Computed values

| formula | system | functional | average transverse effective charge Z*T of Sn [e] | average transverse effective charge Z*T of Zr [e] | average transverse effective charge Z*T of O [e] |
|---|---|---|---|---|---|
| tin-doped tetragonal-phase ZrO2 (P42/nmc), doping level 6.25% of cation sites | on a (001) polar-phase template at 0% epitaxial strain, in its own energetically favored orientation, one Zr30Sn2O64 quasirandom configuration | r2SCAN+rVV10 | 4.42 | 5.41 | -2.68 |